Computed values

Compound  Case  Functional  Remark  Result
borosilicate glass with an atomic ratio B:Si = 4:15 (modeled as Si30B8O72)  one NH3 molecule, at one cell's bottleneck, in a ring of 7 Si and 7 O atoms, centred 1.27 Å from the nearest atom of the undisturbed glass, closest contact H to O 1.86 Å  r2SCAN on r2SCAN+rVV10 geometries  not checked against measurements; the glass is a bond-switching model; a lower path may be missing  activation energy for permeation, from the gas phase to the top of the easiest path through the glass 0.91 eV; energy barrier for diffusion along the easiest path through the glass (highest point minus lowest-energy site) 1.74 eV
a-TiSi2O6  one He atom, at one cell's bottleneck, in a ring of 3 Ti, 3 Si and 6 O atoms, centred 2.24 Å from the nearest atom of the undisturbed glass, closest contact He to O 2.38 Å  rev-vdW-DF2 on r2SCAN+rVV10 geometries  not checked against measurements; a learned potential made the glass  activation energy for permeation, from the gas phase to the top of the easiest path through the glass 0.33 eV; energy barrier for diffusion along the easiest path through the glass (highest point minus lowest-energy site) 0.39 eV
amorphous Hf2Si2O5N2  one H2O molecule, at one cell's bottleneck, centred 1.69 Å from the nearest atom of the undisturbed glass, closest contact H to O 1.40 Å  r2SCAN on r2SCAN+rVV10 geometries  not checked against measurements; a learned potential made the glass; bonds of the glass change; for the intact gas, which may also react with the glass; the gas reacts beyond the saddle; a lower path may be missing  activation energy for permeation, from the gas phase to the top of the easiest path through the glass 3.05 eV; energy barrier for diffusion along the easiest path through the glass (highest point minus lowest-energy site) 4.60 eV
a-Y2O3  one N2 molecule, at one cell's bottleneck, centred 1.82 Å from the nearest atom of the undisturbed glass, closest contact N to O 2.18 Å  r2SCAN on r2SCAN+rVV10 geometries  not checked against measurements; a learned potential made the glass; bonds of the glass change; the gas is partly an ion, which semilocal DFT favours; a lower path may be missing  activation energy for permeation, from the gas phase to the top of the easiest path through the glass 3.59 eV; energy barrier for diffusion along the easiest path through the glass (highest point minus lowest-energy site) 2.51 eV
amorphous Zr2Al2O7  one H2 molecule  r2SCAN on r2SCAN+rVV10 geometries  not checked against measurements; a learned potential made the glass; for the intact gas, which may also react with the glass; in some cells one of the path's saddles is unconfirmed, so the barrier may be too low, or a lower path may be missing, or the gas reacts beyond the saddle, or the gas only turns or shifts at the saddle  gas permeation barrier, taken as the maximum insertion energy along the easiest path through the glass with respect to the free gas (median of 5 supercells) 2.35 eV; median migration energy Em of 5 model cells (deepest site to the peak of the lowest-barrier path across the glass) 2.02 eV
amorphous SiO2 (low density)  one NO molecule, at one cell's bottleneck, in a ring of 9 Si and 9 O atoms, centred 2.59 Å from the nearest atom of the undisturbed glass, closest contact O to O 2.72 Å  PBE0-D3(BJ) on r2SCAN+rVV10 geometries  not checked against measurements; the glass is a bond-switching model; the search can miss sites where the gas takes an electron or reacts  activation energy for permeation, from the gas phase to the top of the easiest path through the glass -0.07 eV; energy barrier for diffusion along the easiest path through the glass (highest point minus lowest-energy site) 0.18 eV
amorphous GeS2  one Cl2 molecule, at one cell's bottleneck, in a ring of 9 Ge and 9 S atoms, centred 2.16 Å from the nearest atom of the undisturbed glass, closest contact Cl to S 3.08 Å  r2SCAN on r2SCAN+rVV10 geometries  not checked against measurements; a learned potential made the glass; for the intact gas, which may also react with the glass; one of the path's saddles is unconfirmed, so the barrier may be too low  activation energy for permeation, from the gas phase to the top of the easiest path through the glass 0.65 eV; energy barrier for diffusion along the easiest path through the glass (highest point minus lowest-energy site) 1.02 eV